Crystal	Case	Method	Remark	Result
amorphous HfO2 with 6.7 OH per 100 Å² of surface	reaction [CH3S]* + HfCl4 → Cl* + [CH3S]HfCl3 at a full inhibitor layer of methanethiol (bound by MeSH + OH* → CH3S* + H2O; 3.3 per nm²), less one molecule per cell,, lateral cell area: 1.19 nm²	optB88-vdW//r2SCAN+rVV10	not checked against measurements; in the adsorbed product the ligand only bridges to the surface; one patch of a glass that a learned potential made	reaction energy (from the separated reactants to the adsorbed products) -1.41 eV
amorphous SiO2 with 4.1 OH per 100 Å² of surface	reaction O-H* + Co(iPr-amd)2 → O-Co(iPr-amd)* + HiPr-amd (Co(iPr-amd)2 = bis(N,N'-diisopropylacetamidinato)cobalt), lateral cell area: 1.45 nm²	HSE06-D3(BJ)//r2SCAN+rVV10	not checked against measurements; one patch of a glass that a learned potential made; the slab has a lower form	reaction energy (from the separated reactants to the separated products, with the surface annealed) -0.53 eV